Computed values

- AgTlSiSe4 (space group I-4, #82): PET-OMAD-S (machine-learned potential) bulk modulus 31 GPa
- LaAuO2 (space group P2/c, #13): PBEsol bulk modulus 111 GPa
- BaNa2GeSSe3 (space group Cmm2): PET-OMAD-S (machine-learned potential) bulk modulus 24 GPa
- AgCu2VSe4 (space group P-42m, #111): r2SCAN bulk modulus 32 GPa